Compound  Space group  Method  Remark  TaPO5–TaAsO5 mixing energy (P4/nmm endmembers as reference) [meV/atom]
tetragonal Ta2AsPO10  #115  r2SCAN+D3(BJ)  doubtful: it includes the strain energy of another functional's geometry  13.15